First-principles data

Formula  Symmetry  Case  Theory  Result  observed
rhombohedral Sb  -  -  PBEsol  C44 41.08 GPa; νH 0.236; longitudinal wave speed cL in a polycrystal 3.493 km s⁻¹; vt (polycrystal) 2.054 km s⁻¹; elastic-constant Debye temperature TD 218.6 K  C44 39.3 GPa (single crystal, 295 K), Poisson's ratio 0.33 (rhombohedral, polycrystal, derived from measured elastic moduli), longitudinal speed of sound 3.14 km/s (298 K), transverse speed of sound 1800 m/s, or 1.8 km/s (α-As type), Debye temperature 211 K (rhombohedral)
fluorite-type PtGa2  -  using the AuGa2 cell parameters  PBEsol  C44 28.81 GPa; νH 0.364; longitudinal wave speed cL in a polycrystal 3.350 km s⁻¹; vt (polycrystal) 1.548 km s⁻¹; elastic-constant Debye temperature TD 195.4 K  -
SnSi3  R3m  -  PET-OMAD-S (machine-learned potential)  C44 30.28 GPa; νH 0.287; empirically estimated Vickers hardness 5.202 GPa; longitudinal wave speed cL in a polycrystal 5.648 km s⁻¹; vt (polycrystal) 3.084 km s⁻¹; elastic-constant Debye temperature TD 358.7 K  -
In2GaAs3  I-4m2  -  PBEsol  C44 39.28 GPa; νH 0.283; empirically estimated Vickers hardness 4.537 GPa; longitudinal wave speed cL in a polycrystal 4.247 km s⁻¹; vt (polycrystal) 2.336 km s⁻¹; elastic-constant Debye temperature TD 260.5 K  -
CdAg  Pm-3m  on the lattice of MgAg  LAK  C44 59.50 GPa; νH 0.382  -
GaBPSb  P3m1  -  PET-OMAD-S (machine-learned potential)  C44 46.92 GPa; νH 0.232; empirically estimated Vickers hardness 8.583 GPa; longitudinal wave speed cL in a polycrystal 5.637 km s⁻¹; vt (polycrystal) 3.330 km s⁻¹; elastic-constant Debye temperature TD 412.4 K  -
Al3Sb2As  I-4m2  -  PET-MAD-S 1.6 (machine-learned potential)  C44 42.65 GPa; νH 0.258; empirically estimated Vickers hardness 4.821 GPa; longitudinal wave speed cL in a polycrystal 4.913 km s⁻¹; vt (polycrystal) 2.805 km s⁻¹; elastic-constant Debye temperature TD 308.4 K  -
Li2CN2  I4/mmm  under 9 GPa  PBEsol  C44 -9.55 GPa  -
YAlGe  I41md  -  PBEsol  C44 56.49 GPa; νH 0.253; longitudinal wave speed cL in a polycrystal 5.487 km s⁻¹; vt (polycrystal) 3.154 km s⁻¹; elastic-constant Debye temperature TD 381.8 K  -
RuIrCuAg  P4mm  -  PET-OMat-S (machine-learned potential)  C44 85.95 GPa; νH 0.290; longitudinal wave speed cL in a polycrystal 4.633 km s⁻¹; vt (polycrystal) 2.518 km s⁻¹; elastic-constant Debye temperature TD 342.5 K  -
PbCdSe2  R-3m  -  PET-OMat-S (machine-learned potential)  C44 23.85 GPa; νH 0.321; longitudinal wave speed cL in a polycrystal 3.331 km s⁻¹; vt (polycrystal) 1.710 km s⁻¹; elastic-constant Debye temperature TD 190.6 K  -
In2BPSb2  I-4m2  -  PBEsol  C44 39.51 GPa; νH 0.301; empirically estimated Vickers hardness 4.390 GPa; longitudinal wave speed cL in a polycrystal 4.276 km s⁻¹; vt (polycrystal) 2.280 km s⁻¹; elastic-constant Debye temperature TD 257.7 K  -
RuTi  Pm-3m  using the RuAl cell parameters  PBEsol  C44 114.7 GPa; ħω_p (directional average) 5.504 eV; orientationally averaged ρλ figure of merit 12.68 10⁻¹⁶ Ω m²; νH 0.305; longitudinal wave speed cL in a polycrystal 7.274 km s⁻¹; vt (polycrystal) 3.850 km s⁻¹  -
YAuO2  P63/mmc  using the YAgO2 cell parameters  PET-OMAD-S (machine-learned potential)  C44 42.20 GPa; νH 0.301  -
WTaGe2Si2  P4/mmm  -  MACE-MPA-0 (machine-learned potential)  C44 112.0 GPa; νH 0.232; longitudinal wave speed cL in a polycrystal 5.600 km s⁻¹; vt (polycrystal) 3.309 km s⁻¹; elastic-constant Debye temperature TD 444.1 K  -
HfZr2NbN4  P-6m2  -  PET-MAD-S 1.6 (machine-learned potential)  C44 152.3 GPa; νH 0.205; longitudinal wave speed cL in a polycrystal 7.157 km s⁻¹; vt (polycrystal) 4.358 km s⁻¹; elastic-constant Debye temperature TD 634.4 K  -